Computed values

tetragonal ordered Cd0.8Zn0.2Se0.2Te0.8 (I-4m2, no. 119) / DFT-PBEsol / elastic Debye temperature 174.1 K
2H-vanadium diselenide, point defect H_i⁰, 24-atom supercell / SCAN0 (remark: doubtful) / calculated widest gap near the Fermi level 1.213 eV / calculated gap between filled and empty levels 1.213 eV
tetragonal In1 Ru3 Zr2 (P4/mmm, no. 123), point defect C_i⁰, 24-atom simulation cell, with respect to the elemental phases / PET-OMAD-S (machine-learned potential) / formation energy 1.07 eV
tetragonal N1 O1 Ta1(110) surface (I4_1md, no. 109), film thickness 9.7 Å / HSEsol+SOC / electron affinity 3.95 eV
trigonal Co1 Fe1 Ni2(10-10) surface (P-3m1, no. 164), film thickness 8.5 Å / DFT (LDA) / calculated band gap 0.00 eV
Y4BiTe3 (I4/mmm), (100) surface, 6.1 Å film / DFT-HSE06 / work function 3.34 eV
tetragonal La4 Se5 Sr1(110) surface (I4/mmm, no. 139), film thickness 12.1 Å / DFT-PBEsol / surface energy 0.57 J/m²
CsCl-type TiRu, point defect As_Ti, substitution level 1/16 / rev-vdW-DF2 / density of states within about 0.4 eV of the Fermi level 0.333 states/eV per atom
trigonal Al1 C1 N1 Nb1 (P3m1, no. 156) / DFT-PBEsol / volume 12.4 Å³ per atom
CrB-type YSi (Cmcm), Lu substituting for Y, 1 in 16 / DFT-r2SCAN / density of states within about 0.4 eV of the Fermi level 0.485 states/eV per atom
monoclinic Pd1 V5(100) surface (C2/m, no. 12), film thickness 17.7 Å / DFT-r2SCAN / mean distance to the nearest neighbour 2.492 Å / distance between the film's outermost nuclei 16.35 Å / shortest distance between two atoms 2.191 Å
rhombohedral AlCl3 (aluminium chloride) (R-3, no. 148), free-standing 2D crystal, 1L / rVV10 / electron effective mass 1.46 electron masses